{"formula": "ZrPtS4", "sg": "P2/m", "xc": "HSE06+D3", "calculated band gap [eV]": 1.46}
{"formula": "GaPu3", "sg": "P4mm, tetragonal", "xc": "HSE12s", "calculated band gap [eV]": 0.00}
{"formula": "ordered Cd0.25Hg0.75S", "sg": "R3m, rhombohedral", "case": "uniaxial [1-100] strain of +0.8%", "xc": "PBEsol+D3(BJ)", "calculated band gap [eV]": 0.00}
{"formula": "Sr2Sn2SeS3", "sg": "I4/mmm", "xc": "rSCAN", "remark": "doubtful: the gap is so narrow that the bands may be crossed or inverted", "calculated band gap [eV]": 0.14}